{"formula": "F_O defect in a-In-Ga-Zn-O with a cation ratio of In:Ga:Zn = 5:1:6", "case": "at an O site originally bonded to Zn at 1.91 Å, Zn at 1.93 Å, Zn at 1.94 Å, Zn at 1.98 Å", "xc": "HSE06 (relaxed in HSE06)", "remark": "a learned potential made the glass; not checked against measurements; one site in one model", "energy change on filling the oxygen vacancy from ½F2 (charge 0 before and +1 after, Fermi level at the conduction band edge, negative if favourable) [eV]": -4.34, "energy change on filling the oxygen vacancy from ½F2 (charge +2 before and +1 after, Fermi level at the conduction band edge, negative if favourable) [eV]": -4.58}
{"formula": "nitrogen incorporated in place of oxygen in an amorphous In-Ga-O network (In-to-Ga ratio of 1 to 1)", "case": "at an O site originally bonded to Ga at 1.82 Å, Ga at 2.01 Å, In at 2.16 Å, In at 2.20 Å", "xc": "HSE06 (relaxed in HSE06)", "remark": "a learned potential made the glass; not checked against measurements, and a related check on crystals missed; one site in one model; includes a lasting rearrangement of the glass", "energy change on filling the oxygen vacancy from ½N2 (charge 0 before and -1 after, Fermi level at the conduction band edge, negative if favourable) [eV]": 0.81, "energy change on filling the oxygen vacancy from ½N2 (charge +2 before and -1 after, Fermi level at the conduction band edge, negative if favourable) [eV]": 1.30}
{"formula": "F on O's site in amorphous InGaZnO4 of low density (5.53 g/cm³)", "case": "at an O site originally bonded to Ga at 1.86 Å, Zn at 1.94 Å, In at 2.32 Å, In at 2.40 Å", "xc": "HISS", "remark": "a learned potential made the glass; not checked against measurements; one site in one model", "energy change on filling the oxygen vacancy from ½F2 (charge 0 before and +1 after, Fermi level at the conduction band edge, negative if favourable) [eV]": -4.44, "energy change on filling the oxygen vacancy from ½F2 (charge +2 before and +1 after, Fermi level at the conduction band edge, negative if favourable) [eV]": -5.11}
{"formula": "N on O's site in amorphous In-Ga-Zn oxide (In:Ga:Zn = 3:1:2)", "case": "at an O site originally bonded to In at 2.08 Å, In at 2.16 Å, In at 2.20 Å, In at 2.28 Å", "xc": "HISS", "remark": "a learned potential made the glass; not checked against measurements, and a related check on crystals missed; one site in one model", "energy change on filling the oxygen vacancy from ½N2 (charge 0 before and -1 after, Fermi level at the conduction band edge, negative if favourable) [eV]": -0.24, "energy change on filling the oxygen vacancy from ½N2 (charge +2 before and -1 after, Fermi level at the conduction band edge, negative if favourable) [eV]": -1.64}
{"formula": "N_O defect in a-In-Ga-Zn-O with a cation ratio of In:Ga:Zn = 2:3:1", "case": "at an O site originally bonded to Ga at 1.83 Å, In at 2.01 Å, In at 2.33 Å", "xc": "r2SCAN", "remark": "a learned potential made the glass; not checked against measurements, and a related check on crystals missed; one site in one model", "energy change on filling the oxygen vacancy from ½N2 (charge 0 before and -1 after, Fermi level at the conduction band edge, negative if favourable) [eV]": 0.83, "energy change on filling the oxygen vacancy from ½N2 (charge +2 before and -1 after, Fermi level at the conduction band edge, negative if favourable) [eV]": -0.63}
{"formula": "chlorine incorporated in place of oxygen in an amorphous In-Ga-O network (In-to-Ga ratio of 3 to 1)", "case": "mean over sites", "xc": "HISS", "remark": "a learned potential made the glass; not checked against measurements", "energy change on filling the oxygen vacancy from ½Cl2 (charge +2 before and +1 after, Fermi level at the conduction band edge, negative if favourable) [eV]": -1.60}
{"formula": "chlorine incorporated in place of oxygen in an amorphous In-Zn-O network (In-to-Zn ratio of 5 to 1)", "case": "at an O site originally bonded to Zn at 1.90 Å, In at 2.09 Å, In at 2.22 Å", "xc": "r2SCAN", "remark": "a learned potential made the glass; not checked against measurements; one site in one model", "energy change on filling the oxygen vacancy from ½Cl2 (charge 0 before and +1 after, Fermi level at the conduction band edge, negative if favourable) [eV]": -4.02, "energy change on filling the oxygen vacancy from ½Cl2 (charge +2 before and +1 after, Fermi level at the conduction band edge, negative if favourable) [eV]": -0.98}
{"formula": "fluorine incorporated in place of oxygen in an amorphous In-Zn-O network (In-to-Zn ratio of 1 to 5)", "case": "at an O site originally bonded to Zn at 1.93 Å, Zn at 1.99 Å, Zn at 2.04 Å, Zn at 2.07 Å", "xc": "DD-PBE0", "remark": "a learned potential made the glass; not checked against measurements; one site in one model", "energy change on filling the oxygen vacancy from ½F2 (charge 0 before and +1 after, Fermi level at the conduction band edge, negative if favourable) [eV]": -4.56, "energy change on filling the oxygen vacancy from ½F2 (charge +2 before and +1 after, Fermi level at the conduction band edge, negative if favourable) [eV]": -4.30}
{"formula": "nitrogen incorporated in place of oxygen in an amorphous Ga-Zn-O network (Ga-to-Zn ratio of 2 to 1)", "case": "at an O site originally bonded to Ga at 1.87 Å, Ga at 1.90 Å, Ga at 1.94 Å", "xc": "HISS", "remark": "a learned potential made the glass; not checked against measurements, and a related check on crystals missed; one site in one model", "energy change on filling the oxygen vacancy from ½N2 (charge 0 before and -1 after, Fermi level at the conduction band edge, negative if favourable) [eV]": -2.21, "energy change on filling the oxygen vacancy from ½N2 (charge +2 before and -1 after, Fermi level at the conduction band edge, negative if favourable) [eV]": -4.25}
{"formula": "nitrogen incorporated in place of oxygen in an amorphous Ga-Zn-O network (Ga-to-Zn ratio of 1 to 2)", "case": "at an O site originally bonded to Ga at 1.87 Å, Zn at 1.99 Å, Zn at 2.20 Å, Zn at 2.21 Å", "xc": "DD-PBE0", "remark": "a learned potential made the glass; not checked against measurements, and a related check on crystals missed; one site in one model", "energy change on filling the oxygen vacancy from ½N2 (charge 0 before and -1 after, Fermi level at the conduction band edge, negative if favourable) [eV]": -0.75, "energy change on filling the oxygen vacancy from ½N2 (charge +2 before and -1 after, Fermi level at the conduction band edge, negative if favourable) [eV]": -3.02}
{"formula": "F_O defect in a-In-Ga-Zn-O with a cation ratio of In:Ga:Zn = 3:1:1", "case": "at an O site originally bonded to In at 2.10 Å, In at 2.18 Å, In at 2.23 Å, In at 2.40 Å", "xc": "r2SCAN", "remark": "a learned potential made the glass; not checked against measurements; one site in one model", "energy change on filling the oxygen vacancy from ½F2 (charge 0 before and +1 after, Fermi level at the conduction band edge, negative if favourable) [eV]": -5.07, "energy change on filling the oxygen vacancy from ½F2 (charge +2 before and +1 after, Fermi level at the conduction band edge, negative if favourable) [eV]": -4.20}
{"formula": "nitrogen incorporated in place of oxygen in an amorphous In-Ga-O network (In-to-Ga ratio of 1 to 5)", "case": "at an O site originally bonded to Ga at 1.83 Å, Ga at 1.95 Å, Ga at 1.95 Å", "xc": "HSE06", "remark": "a learned potential made the glass; not checked against measurements, and a related check on crystals missed; one site in one model", "energy change on filling the oxygen vacancy from ½N2 (charge 0 before and -1 after, Fermi level at the conduction band edge, negative if favourable) [eV]": -0.22, "energy change on filling the oxygen vacancy from ½N2 (charge +2 before and -1 after, Fermi level at the conduction band edge, negative if favourable) [eV]": -0.22}
{"formula": "N_O defect in a-In-Ga-Zn-O with a cation ratio of In:Ga:Zn = 5:1:3", "case": "at an O site originally bonded to Ga at 1.85 Å, Zn at 1.94 Å, Zn at 1.95 Å", "xc": "HISS", "remark": "a learned potential made the glass; not checked against measurements, and a related check on crystals missed; one site in one model", "energy change on filling the oxygen vacancy from ½N2 (charge 0 before and -1 after, Fermi level at the conduction band edge, negative if favourable) [eV]": -1.00, "energy change on filling the oxygen vacancy from ½N2 (charge +2 before and -1 after, Fermi level at the conduction band edge, negative if favourable) [eV]": -1.30}
{"formula": "N_O defect in a-In-Ga-Zn-O with a cation ratio of In:Ga:Zn = 1:1:2", "case": "at an O site originally bonded to Zn at 1.98 Å, In at 2.11 Å, Zn at 2.13 Å, In at 2.21 Å", "xc": "HSE06 (relaxed in HSE06)", "remark": "a learned potential made the glass; not checked against measurements, and a related check on crystals missed; one site in one model", "energy change on filling the oxygen vacancy from ½N2 (charge +2 before and -1 after, Fermi level at the conduction band edge, negative if favourable) [eV]": -0.70}
{"formula": "F on O's site in amorphous In-Zn oxide (In:Zn = 2:1)", "case": "at an O site originally bonded to In at 2.11 Å, In at 2.14 Å, In at 2.16 Å, Zn at 2.39 Å", "xc": "HSE06 (relaxed in HSE06)", "remark": "a learned potential made the glass; not checked against measurements; one site in one model", "energy change on filling the oxygen vacancy from ½F2 (charge 0 before and +1 after, Fermi level at the conduction band edge, negative if favourable) [eV]": -5.44, "energy change on filling the oxygen vacancy from ½F2 (charge +2 before and +1 after, Fermi level at the conduction band edge, negative if favourable) [eV]": -3.59}
{"formula": "fluorine incorporated in place of oxygen in an amorphous Ga-Zn-O network (Ga-to-Zn ratio of 1 to 5)", "case": "at an O site originally bonded to Ga at 1.84 Å, Zn at 1.96 Å, Zn at 2.06 Å, Zn at 2.15 Å", "xc": "HSE06", "remark": "a learned potential made the glass; not checked against measurements; one site in one model", "energy change on filling the oxygen vacancy from ½F2 (charge 0 before and +1 after, Fermi level at the conduction band edge, negative if favourable) [eV]": -3.81, "energy change on filling the oxygen vacancy from ½F2 (charge +2 before and +1 after, Fermi level at the conduction band edge, negative if favourable) [eV]": -5.51}
{"formula": "Cl on O's site in amorphous Ga2O3", "case": "at an O site originally bonded to Ga at 1.86 Å, Ga at 1.94 Å, Ga at 2.05 Å, Ga at 2.08 Å", "xc": "HSE06", "remark": "a learned potential made the glass; not checked against measurements; one site in one model; includes a lasting rearrangement of the glass; a lower form of another sort isn't counted", "energy change on filling the oxygen vacancy from ½Cl2 (charge 0 before and +1 after, Fermi level at the conduction band edge, negative if favourable) [eV]": -0.45, "energy change on filling the oxygen vacancy from ½Cl2 (charge +2 before and +1 after, Fermi level at the conduction band edge, negative if favourable) [eV]": -1.66}
{"formula": "N on O's site in amorphous In2O3", "case": "mean over sites", "xc": "r2SCAN", "remark": "a learned potential made the glass; not checked against measurements, and a related check on crystals missed; the sites that gave a value needn't be typical", "energy change on filling the oxygen vacancy from ½N2 (charge 0 before and -1 after, Fermi level at the conduction band edge, negative if favourable) [eV]": 1.12, "energy change on filling the oxygen vacancy from ½N2 (charge +2 before and -1 after, Fermi level at the conduction band edge, negative if favourable) [eV]": 2.47}
{"formula": "Cl on O's site in amorphous In-Zn oxide (In:Zn = 1:3)", "case": "at an O site originally bonded to Zn at 1.92 Å, Zn at 1.96 Å, Zn at 1.99 Å, Zn at 2.02 Å", "xc": "HISS", "remark": "a learned potential made the glass; not checked against measurements; one site in one model; includes a lasting rearrangement of the glass", "energy change on filling the oxygen vacancy from ½Cl2 (charge 0 before and +1 after, Fermi level at the conduction band edge, negative if favourable) [eV]": -3.08, "energy change on filling the oxygen vacancy from ½Cl2 (charge +2 before and +1 after, Fermi level at the conduction band edge, negative if favourable) [eV]": -3.04}
{"formula": "N_O defect in a-In-Ga-Zn-O with a cation ratio of In:Ga:Zn = 2:1:2", "case": "at an O site originally bonded to Ga at 1.78 Å, Ga at 1.91 Å, In at 2.15 Å", "xc": "r2SCAN", "remark": "a learned potential made the glass; not checked against measurements, and a related check on crystals missed; one site in one model", "energy change on filling the oxygen vacancy from ½N2 (charge 0 before and -1 after, Fermi level at the conduction band edge, negative if favourable) [eV]": 1.21, "energy change on filling the oxygen vacancy from ½N2 (charge +2 before and -1 after, Fermi level at the conduction band edge, negative if favourable) [eV]": 2.06}
{"formula": "F_O defect in a-In-Ga-Zn-O with a cation ratio of In:Ga:Zn = 1:4:1", "case": "at an O site originally bonded to Ga at 1.83 Å, Ga at 1.87 Å, Ga at 1.97 Å", "xc": "DD-PBE0", "remark": "a learned potential made the glass; not checked against measurements; one site in one model", "energy change on filling the oxygen vacancy from ½F2 (charge 0 before and +1 after, Fermi level at the conduction band edge, negative if favourable) [eV]": -3.95, "energy change on filling the oxygen vacancy from ½F2 (charge +2 before and +1 after, Fermi level at the conduction band edge, negative if favourable) [eV]": -5.55}
{"formula": "Cl on O's site in amorphous In-Ga-Zn oxide (In:Ga:Zn = 1:1:4)", "case": "at an O site originally bonded to Ga at 1.82 Å, Zn at 1.90 Å, Zn at 1.94 Å", "xc": "HSE06 (relaxed in HSE06)", "remark": "a learned potential made the glass; not checked against measurements; one site in one model", "energy change on filling the oxygen vacancy from ½Cl2 (charge 0 before and +1 after, Fermi level at the conduction band edge, negative if favourable) [eV]": -1.91, "energy change on filling the oxygen vacancy from ½Cl2 (charge +2 before and +1 after, Fermi level at the conduction band edge, negative if favourable) [eV]": -2.62}
{"formula": "nitrogen incorporated in place of oxygen in an amorphous In-Zn-O network (In-to-Zn ratio of 1 to 1)", "case": "at an O site originally bonded to Zn at 1.97 Å, Zn at 1.98 Å, Zn at 2.02 Å, In at 2.21 Å", "xc": "HSE06", "remark": "a learned potential made the glass; not checked against measurements, and a related check on crystals missed; one site in one model", "energy change on filling the oxygen vacancy from ½N2 (charge 0 before and -1 after, Fermi level at the conduction band edge, negative if favourable) [eV]": 0.39, "energy change on filling the oxygen vacancy from ½N2 (charge +2 before and -1 after, Fermi level at the conduction band edge, negative if favourable) [eV]": 1.33}
{"formula": "N_O defect in a-In-Ga-Zn-O with a cation ratio of In:Ga:Zn = 3:2:1", "case": "at an O site originally bonded to Ga at 2.00 Å, In at 2.15 Å, In at 2.17 Å, In at 2.23 Å", "xc": "DD-PBE0", "remark": "a learned potential made the glass; not checked against measurements, and a related check on crystals missed; one site in one model", "energy change on filling the oxygen vacancy from ½N2 (charge 0 before and -1 after, Fermi level at the conduction band edge, negative if favourable) [eV]": 0.23, "energy change on filling the oxygen vacancy from ½N2 (charge +2 before and -1 after, Fermi level at the conduction band edge, negative if favourable) [eV]": 0.17}